Task: estimate the SevenNet-l3i5 (machine-learned potential) result for HgTa$_{3}$ (Pm-3n).
Answer: elastic constant C$_{11}$ 282.1 GPa, elastic constant C$_{12}$ 129.1 GPa and elastic constant C$_{44}$ -1.86 GPa

Task: estimate the PET-OMat-S (machine-learned potential) result for Hg$_{2}$Mg$_{3}$O$_{5}$ (R-3m) (remark: doubtful: the cell is unstable against strain in DFT).
Answer: elastic constant C$_{11}$ 200.3 GPa, elastic constant C$_{12}$ 85.99 GPa, elastic constant C$_{13}$ 89.81 GPa, elastic constant C$_{33}$ 236.0 GPa and elastic constant C$_{44}$ -96.97 GPa